Calculated properties

Formula; System; Method; Remark; Segregation energy from a substitutional site in bulk WSi2 (negative if bound) [eV]
C11b WSi₂ with Co substituted on Si sites at the (114)[1-10] symmetric tilt grain boundary; solute on the Si site 0.7 Å away from the interface plane, boundary area of 0.82 nm² per solute atom; r2SCAN meta-GGA; "not checked against measurements; may not be fully relaxed"; -1.39